PBEsol on HSE06 geometries gives La substituting for Hf in m-hafnium dioxide (charge +2, spin 3/2, about C1 symmetry, nucleus: O with 3 Hf at 2.09 to 2.24 Å and 1 O at 2.31 Å, 8.01 Å from the atom with the most spin) (remark: a lower, rearranged state exists) an isotropic hyperfine parameter a for ¹⁷O of -10.1 MHz, an anisotropic ¹⁷O hyperfine coupling constant b (A∥ = a + 2b) of -18.3 MHz, a ¹⁷O quadrupolar coupling constant C<sub>Q</sub> of -5.44 MHz and a N↑ − N↓ in the atom's Voronoi cell of 0.363 electrons.